{"formula": "P4 Pd1 Zn1", "sg": "#7", "xc": "DFT-PBE", "remark": "doubtful: it includes the strain energy of another functional's geometry", "ΔE_f [eV per atom]": -0.22}
{"formula": "K2TaNbO6", "sg": "Amm2", "xc": "SevenNet-0 (machine-learned potential)", "ΔE_f [eV per atom]": -2.43}
{"formula": "γ-CsPbBr3", "xc": "DFT (LDA)", "remark": "doubtful: it relaxed to a cell whose proportions differ from the given one's by over 8%", "ΔE_f [eV per atom]": -1.69}
{"formula": "Bi1 Cr2 O6 Y1", "sg": "#146", "xc": "DFT-PBE", "ΔE_f [eV per atom]": -2.02}
{"formula": "Nb1 O5 Ta1", "sg": "#31", "xc": "DFT-PBE", "remark": "doubtful: it includes the strain energy of another functional's geometry", "ΔE_f [eV per atom]": -2.80}
{"formula": "S1 Se1 V1", "case": "sheet", "xc": "PET-OMat-S (machine-learned potential)", "ΔE_f [eV per atom]": -0.79}
{"formula": "Cd4 Se3 Te1", "sg": "#8", "xc": "DFT (LDA)", "ΔE_f [eV per atom]": -0.48}
{"formula": "Pb7 S2 Se6 Sn1", "sg": "#6", "xc": "rSCAN", "remark": "doubtful: it includes the strain energy of another functional's geometry", "ΔE_f [eV per atom]": -0.65}
{"formula": "Cd2 Mn2 N1", "sg": "#65", "xc": "DFT-PBEsol", "ΔE_f [eV per atom]": 0.00}
{"formula": "Cu5 Mo2 Ti3", "sg": "#156", "xc": "LDA+SOC", "remark": "doubtful: it includes the strain energy of another functional's geometry", "ΔE_f [eV per atom]": 0.18}
{"formula": "BaSrTi2O6", "sg": "Pm", "xc": "DFT-PBEsol", "ΔE_f [eV per atom]": -3.25}
{"formula": "Ti4VN5", "sg": "R-3m", "xc": "SCAN", "remark": "doubtful: it includes the strain energy of another functional's geometry", "ΔE_f [eV per atom]": -1.83}